Simulation summary

At the r²SCAN+rVV10 level, a cubic RuAl(100)/cubic ScPdSb(100) junction shows a shortest interatomic distance across the interface of 2.54 Å and an interface dipole potential step ΔV of 0.359 eV.